Q: What does DFT-HSE06 give for Hf2TiO6 (space group Pbcn)?
A: The calculated bandgap energy is 5.12 eV.